Simulation summary

crystal	symmetry	case	theory	remark	gallium-69 contact hyperfine constant [MHz]	⁶⁹Ga anisotropic hyperfine parameter b (A∥ = a + 2b) [MHz]
GaN	-	substitutional Ca on the Ga site paired with substitutional Mn on the Ga site, charge +1, spin 1, about Cs symmetry, nucleus: Ga with 4 N at 1.88 to 2.08 Å, 3.31 Å from the atom with the most spin, mean of 2 alike	DFT-HSE06	the isotropic part lacks core polarization	23.5	1.35
GaP	-	substitutional Zr on the Ga site, charge -1, spin 1, about Td symmetry, nucleus: Ga with 4 P at 2.36 Å, 6.69 Å from the atom with the most spin, mean of 12 alike	r²SCAN on HSE06 geometries	the isotropic part lacks core polarization; in a test radical the isotropic part was over 25% off the all-electron value	5.34	0.08
β-Ga2O3	C2/m	Fe on Ga's site next to In on Ga's site, charge +1, spin 2, on the Ga site with 6 O at a mean 2.00 Å and the Ga site with 6 O at a mean 2.00 Å, about C1 symmetry, nucleus: Ga with 4 O at 1.82 to 1.89 Å, 3.39 Å from the atom with the most spin	r²SCAN on HSE06 geometries	the ground state is unsure; the isotropic part lacks core polarization; in a test radical the isotropic part was over 25% off the all-electron value	8.12	0.99